Simulation summary

| Crystal | Symmetry | Theory | net magnetization [μB/atom] |
|---|---|---|---|
| wurtz-kesterite Cu$_2$ZnSnS$_4$ | - | r2SCAN+rVV10 | 0.00 |
| orthorhombic LaPtSi$_2$ | Cmcm | DFT-r2SCAN | 0.00 |
| orthorhombic Co$_2$Si | - | DFT-r2SCAN | 0.51 |
| orthorhombic Na$_4$CdS$_3$ | Imm2 | DFT-HSE06 | 0.00 |
| cubic Ni$_2$BeGe | Fm$\bar{3}$m | DFT-r2SCAN | 0.00 |
| orthorhombic BiOF | Ccc2 | DFT-HSE06 | 0.00 |
| rhombohedral Rb$_3$LiSb$_4$O$_{12}$ | R3 | DFT-r2SCAN | 0.00 |
| monoclinic LaSeI | P2$_1$/c | DFT-PBE | 0.00 |
| Mg6Ti8Nb4N17 | I41/a | DFT-r2SCAN | 0.00 |
| rhombohedral Ca$_2$PCl | R$\bar{3}$m | r2SCAN+rVV10 | 0.00 |
| CaOs2 | P63/mmc | DFT-r2SCAN | 0.00 |
| orthorhombic CaNi$_2$Al$_5$ | Immm | DFT-r2SCAN | 0.00 |
| NiMnTi2O6 | P1, no. 1 | r2SCAN+U | 0.30 |
| tetragonal KLaTc$_2$O$_6$ | P4/mmm | r2SCAN+rVV10 | 0.00 |
| hexagonal CrVS$_3$ | P6$_3$22 | DFT-r2SCAN | 0.40 |
| orthorhombic Np$_3$Ir$_2$Ga$_9$ | Immm | DFT-r2SCAN | 0.27 |